Computed values

Within DD-RSH-CAM, a Cu_i center in bixbyite Y2O3 (remark: the guest may have taken a host atom's site; this charge state isn't settled) is found to have a distance between Cu and its nearest neighbor O in the -2 charge state of 2.06 angstrom.
Within DD-RSH-CAM, a Cu_Ti center in rhombohedral TiBaO3 is found to have a distance between Cu and its nearest neighbor O in the -1 charge state of 1.96 angstrom, a Cu off-site displacement, q = -1 of 0.09 angstrom, a distance between Cu and its nearest neighbor O in the -2 charge state of 2.06 angstrom, a Cu off-site displacement, q = -2 of 0.09 angstrom, a distance between Cu and its nearest neighbor O in the -3 charge state of 2.17 angstrom and a Cu off-site displacement, q = -3 of 0.02 angstrom.